First-principles data

compound  space group  case  theory  remark  result
La2PtSe  P63/mmc  neutral Se vacancy, 32-atom cell  r2SCAN+SOC  -  DOS near EF (about ±0.4 eV) 0.670 states/eV per atom
Hf3TiSe4Te4  P3m1  -  r2SCAN+D3(BJ)-ATM  -  DOS near EF (about ±0.4 eV) 0.303 states/eV per atom
BaMnP2Se8  P-3  -  r2SCAN+rVV10  doubtful: it includes the strain energy of another functional's geometry  E_form -0.61 eV/atom
Cu6Zn5Al  Cmmm  -  PBEsol  -  average volume per atom 12.4 Å^3/atom
ScHf3N4  Pm-3m  -  r2SCAN  -  cell length a 4.514 Å
Ti4NiGaN2  P-6m2  (11-20) surface, 4.4 Å film  r2SCAN  -  γ_surf 2.24 J m⁻²
Sr2HfBiO6 (010)  P21/c  8.9 Å film  r2SCAN+rVV10  doubtful: a missing or small moment may come from starting with too little spin, or none  work function Φ 5.51 eV
ordered AlP0.5Sb0.5  R3m  -  HSE06  -  cell length a 4.111 Å; cell parameter along the c axis 40.47 Å; D_calc 3.477 g cm⁻³; mean NN distance 2.466 Å; shortest interatomic distance 2.372 Å
Ti6CuGa2  P-62m  Hf at the Ti position (12-fold site), 1 in 18  BEEF-vdW  doubtful: it includes the strain energy of another functional's geometry  substitutional energy 0.11 eV
Pd4Au3Sn2  C2/m  -  HISS  -  DOS near EF (about ±0.2 eV) 0.226 states/eV per atom
ordered Sr0.2Ca0.8O (010)  C2/m  5.1 Å film  SevenNet-0 (machine-learned potential)  -  γ_surf 1.45 J m⁻²
ScHf2Si2 (100)  P4/mbm  14.0 Å film  r2SCAN+SOC  doubtful: it includes the strain energy of another functional's geometry  γ_surf 2.19 J m⁻²
α′-Ag3In (111)  -  4.8 Å film  optB86b-vdW  doubtful  work function Φ 4.45 eV
MgPtPdAu  Pmmm  Pb at the Mg position, 1 in 8  PET-OMAD-S (machine-learned potential)  -  substitutional energy 1.41 eV
TiNbMo (11-20)  P3m1  11.2 Å film  HSE03+SOC  -  calculated electronic band gap 0.00 eV
GaAlTe3  Cc  -  PET-OMat-S (machine-learned potential)  -  Hill-averaged shear modulus GH 15.66 GPa; VRH-averaged elastic modulus E 38.07 GPa; Poisson's ratio (Hill) 0.216; polycrystalline longitudinal sound velocity 2.996 km s⁻¹; aggregate shear-wave velocity VS 1.804 km s⁻¹; Debye characteristic temperature from elastic data 185.0 K
CaPdRuGe2  I-4m2  In at the Pd position, 1 in 5  HSE06  -  substitutional energy 2.79 eV
ZrFe6P4  P-6m2  neutral antisite P on the Fe sublattice (11-fold site), 33-atom cell, from the pure elements  r2SCAN-L  doubtful: it includes the strain energy of another functional's geometry  energy of formation 2.52 eV
Cd3Hg3S4Se2  P3m1  -  HSE06  -  calculated widest band gap in the vicinity of the Fermi level 0.678 eV; calculated highest occupied to lowest unoccupied eigenvalue gap 0.678 eV
Pt4S2Se3Te3  P1  neutral S self-interstitial, 24-atom cell  HSE06+D3(BJ)  -  DOS near EF (about ±0.4 eV) 0.187 states/eV per atom
MgPd7Sb2As2  C2/m  -  PBEsol  doubtful: it relaxed to a cell whose proportions differ from the given one's by over 8%  average volume per atom 18.6 Å^3/atom
ScTe4  -  (100)-oriented slab, about 13 Å thick  HSE06  doubtful: this k-mesh is coarse for a metal  ionisation energy 5.27 eV
ZnBi2O4  C2/m  Pb at the Bi position, 1 in 8  r2SCAN  doubtful: the cell's symmetry or starting geometry may have kept it from a lower structure  substitutional energy 1.29 eV
Hf7ZrC2N2  C2  -  vdW-DF-cx  doubtful: it includes the strain energy of another functional's geometry  E_form -1.10 eV/atom